Computed values

With HSE06, we obtain for Si6P3H11 (P1) a calculated least direct gap of 4.39 eV.

Calculations on cubic AuHo (Pm-3m, #221) with r²SCAN (remark: 4f levels left out) yield a calculated band gap of 0.00 eV.

With r2SCAN+rVV10, we obtain for rhombohedral EuNaS2 (R-3m, #166) a density of 4.25 g/cm³, an energy above competing phases of 37 meV/atom, a cohesive energy of 4.24 eV/atom and a states at Fermi level of 0.62 per eV per atom.

Calculations on monoclinic Tl5KS3 (Cm, #8) with r2SCAN+rVV10 yield a volume of 29.3 Å³ per atom.

Calculations on hexagonal OsRe3Hf2 (P63/mmc, #194) with r²SCAN yield a net magnetic moment of 0.00 μB per atom.

With r2SCAN+rVV10, we obtain for tetragonal Tl2TeCl4 (P4/mmm, #123) a volume of 31.5 Å³ per atom.

Calculations on monoclinic InNaS2 (P2, #3) with r²SCAN yield a net magnetic moment of 0.00 μB per atom.

Calculations on hexagonal TiY2B4N (P63/mmc, #194) with r²SCAN yield a density of 5.23 g/cm³, an energy above competing phases of 110 meV/atom, a cohesive energy of 6.34 eV/atom and a states at Fermi level of 0.25 per eV per atom.

Calculations on tetragonal AgSrSeF (P4/nmm, #129) with r²SCAN yield a volume of 20.2 Å³ per atom.

With r²SCAN, we obtain for tetragonal MnTiH4 (P4/mmm, #123) a density of 4.30 g/cm³, an energy above competing phases of 6 meV/atom, a cohesive energy of 3.16 eV/atom and a states at Fermi level of 0.23 per eV per atom.

Calculations on YFe2S4 (P-1) with r²SCAN yield a largest atomic moment of 3.51 μB, a magnetisation of 0.00 T and a lead of parallel spins over the best other order of -113 meV per magnetic atom.

Calculations on orthorhombic V5SnC3H (Pmn21, #31) with PBE yield a net magnetic moment of 0.00 μB per atom.

With PBE, we obtain for hexagonal Ga2Mg (P63/mmc, #194) a density of 4.70 g/cm³, an energy above competing phases of 7 meV/atom, a cohesive energy of 2.37 eV/atom and a states at Fermi level of 0.29 per eV per atom.

With r²SCAN, we obtain for monoclinic BaGe2S4 (C2/m, #12) a net magnetic moment of 0.00 μB per atom.

Calculations on monoclinic NaVO5As (P21/c, #14) with r²SCAN yield a volume of 11.8 Å³ per atom.

Calculations on hexagonal Sn3Hf5C (P63/mcm, #193) with r²SCAN yield a volume of 19.4 Å³ per atom.

Calculations on orthorhombic Co2Li3SbO6 (Fddd, #70) with r2SCAN+U yield a formation energy of -1.83 eV per atom.

Calculations on B20 CoSi (P213, #198) with r²SCAN yield a spin polarisation of the current, negative for the minority spin of 0.0 %.

With HSE06, we obtain for tetragonal PdCdCl4 (P-42c, #112) a calculated least direct gap of 2.55 eV.

Calculations on tetragonal MoTl4O5 (I-4, #82) with r²SCAN yield a volume of 24.5 Å³ per atom.

Calculations on Cs3Cd2F7 (I4/mmm) with derived from the RPA on the volume (on PBEsol's orbitals) yield a density by the RPA of 5.31 g/cm³.

With HSE06, we obtain for orthorhombic Ag5SbTe4 (Cmc21, #36) a calculated band gap of 0.64 eV.

With PBE, we obtain for tetragonal Fe2YB2 (I4/mmm, #139) a density of 6.01 g/cm³, an energy above competing phases of -5 meV/atom, a cohesive energy of 5.76 eV/atom and a states at Fermi level of 0.54 per eV per atom.

Calculations on monoclinic FeMnF6 (P21/c, #14) with r2SCAN+U yield a largest atomic moment of 4.05 μB, a magnetisation of 0.00 T and a lead of parallel spins over the best other order of -66.5 meV per magnetic atom.

Calculations on orthorhombic Cu2YNa3Se4 (Pmma, #51) with HSE06 yield a calculated band gap of 1.62 eV.

Calculations on trigonal V2Tl3NaO6F2 (P-3m1, #164) with r2SCAN+rVV10 yield a density of 6.26 g/cm³, an energy above competing phases of 30 meV/atom and a cohesive energy of 4.82 eV/atom.

With PBE, we obtain for monoclinic Na2Cs4Se3 (C2/m, #12) a calculated band gap of 1.09 eV.

Calculations on PbB2O3F2 (P63cm) with HSE06 yield a calculated band gap of 6.83 eV.

With r²SCAN, we obtain for hexagonal FeZr2P2 (P63/mmc, #194) (remark: the magnetic order is undecided) a net magnetic moment of 0.34 μB per atom.

With r2SCAN+rVV10, we obtain for monoclinic NbO2Cl (P21/m, #11) an exfoliation energy of 11.0 meV/Å² and a depth of a free layer's lowest empty level below the vacuum's of 5.41 eV.

Calculations on rhombohedral FeMn2Sm4B6 (R-3m, #166) with r²SCAN yield a formation energy of -0.35 eV per atom.

With r²SCAN, we obtain for hexagonal Pd6MoTi (P63/mmc, #194) a density of 10.93 g/cm³, a cohesive energy of 4.68 eV/atom and a states at Fermi level of 0.415 per eV per atom.